Simulation summary

compound, case, method, remark, "infrared intensity I⊥ (per cell, field perpendicular to the surface plane) [km/mol]"
β-Si3N4(0001) with 6.0 OH and 6.0 NH per nm², "band of the antisymmetric C-H stretch of CH3 bonded to Si (6 modes per cell) at the reacting site after the step O-H* + SiMe3(NMe2) → O-SiMe3* + HNMe2, 1.5 nm² cell", PBEsol, not checked against measurements; the product may have lower forms, 5.8
Q³ α-cristobalite SiO2(101) surface (4.9 SiOH nm⁻²), "band of the rock of CH3 bonded to Hf (the lower in wavenumber of 2 such; one mode per cell) at the reacting site after the step O-H* + HfCp2Me2 → O-Hf(C5H5)2Me* + CH4, in-plane cell area of 1.6 nm²", r²SCAN+rVV10, "not checked against measurements; the product may have lower forms; less sure, as it couples to atoms that were held", 5.4
bare Ru(0001), "band of the scissor of NH2 bonded to two Ru (2 modes per cell) at the reacting site after the step N2H4 → NH2* + NH2* (N2H4 dissociates at its N-N bond), 1.0 nm² cell", PBEsol, not checked against measurements; the product may have lower forms, 62
bare Mo(110), "band of the wag of CH2 bonded to two Mo and O (one mode per cell) at the reacting site after the step OMe* → H2C=O* + H* (earlier: OMe is adsorbed alone), 1.1 nm² cell", PBEsol, not checked against measurements; the product may have lower forms, 0.2
"Si(100)-(2×1) with 0.5 ML NH2 and 0.5 ML H (one of each on every dimer, NH2 all on one side of the row)", "band of the wag of NH2 bonded to Si (2 modes per cell) at the reacting site before the step N-H* + Hf(NEtMe)4 → N-Hf(NEtMe)3* + HNEtMe, in-plane cell area of 1.2 nm²", PBEsol, not checked against measurements, 98
amorphous InGaZnO4 surface with 6.9 OH groups per nm², "band of the bend of OH bonded to Ga (the higher in wavenumber of 2 such; one mode per cell) at the reacting site before the step O-GaMe2* + H2O → O-GaMe(OH)* + CH4 (earlier: GaMe3 binds at O-H and loses Me as CH4), in-plane cell area of 1.2 nm²", rev-vdW-DF2, "not checked against measurements; one small patch, and a learned potential made the glass", 9.5